DFT results

r2SCAN+rVV10 predicts that the band of the antisymmetric deformation of CH3 bonded to N (4 modes per cell) at the reacting site after the step O-H* + SiMe2(NMe2)2 → O-SiMe2(NMe2)* + HNMe2 on hydroxylated α-cristobalite SiO2(101) (single silanols, 4.9 OH/nm²) (1.6 nm² per periodic cell) (remark: such values missed their lab check in r2SCAN+rVV10; the product may have lower forms) has an intensity-weighted mean harmonic frequency of 1496 cm⁻¹ and a harmonic freq. (deuterated, H → D) of 1074 cm⁻¹.